Zr2NbVN4 (space group Pmm2)
functional: DFT (PBEsol)
formation enthalpy: -1.46 eV per atom